DFT results

[transition-state theory on rev-vdW-DF2//r2SCAN+rVV10] clean TiN(100) surface, reaction InMe3 → InMe2* + Me* (InMe3 = trimethylindium) at a full inhibitor layer of aniline (bound by aniline → C6H6N* + ½ H2; 4.5 per nm²), less one molecule per cell,, cell footprint 1.78 nm², gas pressure set to 10 Pa (remark: not checked against measurements; its electronic state is in doubt; with estimated vibrations): log k (base 10, k in s⁻¹) for the surface reaction from the adsorbed state at 250 °C = 2.7
[rev-vdW-DF2//r2SCAN+rVV10] amorphous HfO2 with 6.7 OH per 100 Å² of surface, reaction O-H* + Hf(NMe2)4 → O-Hf(NMe2)3* + HNMe2 (Hf(NMe2)4 = tetrakis(dimethylamido)hafnium) at a full inhibitor layer of 1,2-ethanedithiol (bound by ethanedithiol + OH* → C2H5S2* + H2O; 3.3 per nm²), slab cell with a surface area of 1.19 nm² (remark: not checked against measurements; a surface atom is drawn up, over an unknown barrier; one patch of a glass that a learned potential made): reaction energy to the adsorbed products, relative to the separated reactants = -0.81 eV, overall energy change of reaction from isolated reactants to isolated products = -0.01 eV